DFT results

Within HSE06, Ni substituting for Ga (NiGa) in GaP (gallium phosphide) (minimum-energy configuration at every charge state) (remark: not checked against measurements) is found to have a change in defect formation energy at -1.5% volumetric strain under hydrostatic deformation, charge state -2, Fermi level at the VBM of -46 meV, a change in defect formation energy at +1.5% volumetric strain under hydrostatic deformation, charge state -2, Fermi level at the VBM of 41 meV, a change in defect formation energy at -2% biaxial strain in the (001) plane, most favorable orientation, charge state -2, Fermi level at the VBM of -253 meV, a change in defect formation energy at +2% biaxial strain in the (001) plane, most favorable orientation, charge state -2, Fermi level at the VBM of -259 meV, a formation energy at -1% strain under [110] uniaxial stress relative to the unstrained crystal, charge state -2, energetically most favourable orientation, Fermi level at the valence band maximum of -152 meV and a formation energy at +1% strain under [110] uniaxial stress relative to the unstrained crystal, charge state -2, energetically most favourable orientation, Fermi level at the valence band maximum of -64 meV.
A complex of Ti substituting for Si and Cl substituting for C (TiSi–ClC) in 4H-SiC (minimum-energy configuration at every charge state) was studied in HSE06 (remark: not checked against measurements), where its change in defect formation energy at -1.5% volumetric strain under hydrostatic deformation, charge state +3, Fermi level at the VBM equals 312 meV, its change in defect formation energy at +1.5% volumetric strain under hydrostatic deformation, charge state +3, Fermi level at the VBM equals -307 meV, its formation enthalpy change of the defect in charge state +3 with -2% equibiaxial strain in the (001) plane, Fermi energy at the valence-band edge equals 1272 meV, its formation enthalpy change of the defect in charge state +3 with +2% equibiaxial strain in the (001) plane, Fermi energy at the valence-band edge equals -732 meV, its formation energy at -1% strain under [100] uniaxial stress relative to the unstrained crystal, charge state +3, energetically most favourable orientation, Fermi level at the valence band maximum equals 400 meV and its formation energy at +1% strain under [100] uniaxial stress relative to the unstrained crystal, charge state +3, energetically most favourable orientation, Fermi level at the valence band maximum equals -98 meV.
Within HSE06, a complex of Ta substituting for Sn and Ga substituting for Sn (TaSn–GaSn) in cassiterite (SnO₂) (minimum-energy configuration at every charge state) (remark: the supercell may bias an open shell's anisotropy; not checked against measurements) is found to have a change in defect formation energy at -1.5% volumetric strain under hydrostatic deformation, charge state +1, Fermi level at the VBM of -104 meV, a change in defect formation energy at +1.5% volumetric strain under hydrostatic deformation, charge state +1, Fermi level at the VBM of 95 meV, a formation enthalpy change of the defect in charge state +1 with -2% equibiaxial strain in the (001) plane, Fermi energy at the valence-band edge of -136 meV, a formation enthalpy change of the defect in charge state +1 with +2% equibiaxial strain in the (001) plane, Fermi energy at the valence-band edge of 84 meV, a strain-induced shift in formation energy for charge state q = +1 with E_F at the valence band maximum, uniaxial stress along [100], ε = -1% of -15 meV and a strain-induced shift in formation energy for charge state q = +1 with E_F at the valence band maximum, uniaxial stress along [100], ε = +1% of 9 meV.
Within HSE06, a complex of a Cu interstitial and S substituting for O (Cuᵢ–S_O) in monoclinic HfO₂ (P2₁/c) (minimum-energy configuration at every charge state) (remark: not checked against measurements) is found to have a change in defect formation energy at -1.5% volumetric strain under hydrostatic deformation, charge state +1, Fermi level at the VBM of 154 meV, a change in defect formation energy at +1.5% volumetric strain under hydrostatic deformation, charge state +1, Fermi level at the VBM of -191 meV, a formation enthalpy change of the defect in charge state +1 with -2% equibiaxial strain in the (001) plane, Fermi energy at the valence-band edge of 664 meV, a formation enthalpy change of the defect in charge state +1 with +2% equibiaxial strain in the (001) plane, Fermi energy at the valence-band edge of -688 meV, a strain-induced shift in formation energy for charge state q = +1 with E_F at the valence band maximum, uniaxial stress along [100], ε = -1% of 6 meV and a strain-induced shift in formation energy for charge state q = +1 with E_F at the valence band maximum, uniaxial stress along [100], ε = +1% of -17 meV.
Within HSE06, a complex of a Li interstitial and Be substituting for Ga (Liᵢ–Be_Ga) in monoclinic Ga₂O₃ (minimum-energy configuration at every charge state) (remark: the supercell may bias an open shell's anisotropy; not checked against measurements) is found to have a change in defect formation energy at -1.5% volumetric strain under hydrostatic deformation, charge state +1, Fermi level at the VBM of 28 meV, a change in defect formation energy at +1.5% volumetric strain under hydrostatic deformation, charge state +1, Fermi level at the VBM of -30 meV, a formation enthalpy change of the defect in charge state +1 with -2% equibiaxial strain in the (001) plane, Fermi energy at the valence-band edge of -76 meV, a formation enthalpy change of the defect in charge state +1 with +2% equibiaxial strain in the (001) plane, Fermi energy at the valence-band edge of 133 meV, a strain-induced shift in formation energy for charge state q = +1 with E_F at the valence band maximum, uniaxial stress along [100], ε = -1% of 69 meV and a strain-induced shift in formation energy for charge state q = +1 with E_F at the valence band maximum, uniaxial stress along [100], ε = +1% of -74 meV.
A complex of a vacant Zn site and P substituting for Te (VZn–PTe) in ZnTe (zinc telluride) (minimum-energy configuration at every charge state) was studied in HSE06 (remark: the pair may not be bound; not checked against measurements), where its change in defect formation energy at -1.5% volumetric strain under hydrostatic deformation, charge state -3, Fermi level at the VBM equals -146 meV, its change in defect formation energy at +1.5% volumetric strain under hydrostatic deformation, charge state -3, Fermi level at the VBM equals 124 meV, its change in defect formation energy at -2% biaxial strain in the (001) plane, most favorable orientation, charge state -3, Fermi level at the VBM equals -376 meV, its change in defect formation energy at +2% biaxial strain in the (001) plane, most favorable orientation, charge state -3, Fermi level at the VBM equals -158 meV, its formation energy at -1% strain under [110] uniaxial stress relative to the unstrained crystal, charge state -3, energetically most favourable orientation, Fermi level at the valence band maximum equals -192 meV and its formation energy at +1% strain under [110] uniaxial stress relative to the unstrained crystal, charge state -3, energetically most favourable orientation, Fermi level at the valence band maximum equals -41 meV.
A complex of Na substituting for Zn and Cl substituting for S (NaZn–ClS) in zinc blende ZnS (F4̄3m) (minimum-energy configuration at every charge state) was studied in HSE06 (remark: not checked against measurements), where its formation energy change ΔE_form of the defect in charge state 0 for a -1.5% hydrostatic change in cell volume equals 111 meV, its formation energy change ΔE_form of the defect in charge state 0 for a +1.5% hydrostatic change in cell volume equals -111 meV, its ΔE_f at -2% biaxial strain in the (001) plane, lowest-energy defect orientation, q = 0 equals 106 meV, its ΔE_f at +2% biaxial strain in the (001) plane, lowest-energy defect orientation, q = 0 equals -136 meV, its change in defect formation energy at -1% strain under uniaxial stress along [110] for charge state 0, most favorable orientation equals 28 meV and its change in defect formation energy at +1% strain under uniaxial stress along [110] for charge state 0, most favorable orientation equals -35 meV.
Li substituting for Zn (LiZn) in ZnSe (zinc selenide) (minimum-energy configuration at every charge state) was studied in HSE06 (remark: not checked against measurements), where its change in defect formation energy at -1.5% volumetric strain under hydrostatic deformation, charge state -1, Fermi level at the VBM equals -10 meV, its change in defect formation energy at +1.5% volumetric strain under hydrostatic deformation, charge state -1, Fermi level at the VBM equals 4 meV, its formation enthalpy change of the defect in charge state -1 with -2% equibiaxial strain in the (001) plane, Fermi energy at the valence-band edge equals -77 meV, its formation enthalpy change of the defect in charge state -1 with +2% equibiaxial strain in the (001) plane, Fermi energy at the valence-band edge equals -99 meV, its strain-induced shift in formation energy for charge state q = -1 with E_F at the valence band maximum, uniaxial stress along [110], ε = -1% equals -48 meV and its strain-induced shift in formation energy for charge state q = -1 with E_F at the valence band maximum, uniaxial stress along [110], ε = +1% equals -25 meV.